{"compound": "monoclinic HfVSnS6", "space_group": "Cm, no. 8", "method": "r2SCAN+rVV10", "cell volume per atom [A^3/atom]": 21}
{"compound": "monoclinic Y2C3N6", "space_group": "C2/m, no. 12", "system": "Ru_Y, 1 in 6", "method": "r2SCAN meta-GGA", "ΔE_sub [eV]": 8.5}
{"compound": "tetragonal CaPdAuAg", "space_group": "I-4m2, no. 119", "system": "Co_Au, 1 in 8", "method": "DFT (PBEsol)", "ΔE_sub [eV]": 2.2}
{"compound": "HfIrAl5", "space_group": "P4/mmm", "system": "Ta substituting for Hf, 1 in 4", "method": "DFT (PBEsol)", "ΔE_sub [eV]": 1.2}
{"compound": "monoclinic Ge5Si3", "space_group": "Pm, no. 6", "system": "Si_Ge⁰ (site 5 of 5), 32-atom cell", "method": "r2SCAN meta-GGA", "average outward displacement of the defect's nearest neighbors [Å]": -0.035, "maximum atomic displacement in the host lattice [Å]": 0.035}
{"compound": "(100) orthorhombic BaAu2P4 surface", "space_group": "Fddd, no. 70", "system": "4.9 Å film", "method": "DFT (PBEsol)", "VBM depth below vacuum [eV]": 3.8}
{"compound": "rhombohedral CrNbCN", "space_group": "R3m, no. 160", "system": "Nb_Cr⁰, 28-atom cell", "method": "HSE06 hybrid DFT", "density of states N(E) averaged over approximately EF ± 0.4 eV [states/eV per atom]": 0.233, "spin polarisation of the electronic states near the Fermi level [%]": -12.23, "net spin magnetisation per cell [μB]": 11.91, "highest spin magnetic moment among all atomic sites [μB]": 2.382}
{"compound": "(010) monoclinic LaO2 surface", "space_group": "C2/m, no. 12", "system": "10.2 Å film", "method": "MVS", "E_vac − E_CBM [eV]": 0.5}
{"compound": "orthorhombic TiAlCoCu2", "space_group": "Cmcm, no. 63", "method": "r2SCAN meta-GGA", "net magnetic moment μ [μB/atom]": 0.2}
{"compound": "Al", "space_group": "I4/mmm", "system": "Ir substituting for Al, 6.25% Ir", "method": "HSE12", "density of states N(E) averaged over approximately EF ± 0.4 eV [states/eV per atom]": 0.321}
{"compound": "trigonal SrGeTeO6", "space_group": "P312, no. 149", "method": "DFT (PBEsol)", "E_form [eV/atom]": -1.9}
{"compound": "LiCaGaN2", "space_group": "P21/c", "system": "(010) surface, 13.8 Å film", "method": "PBEsol+D3", "computed energy band gap [eV]": 1.9}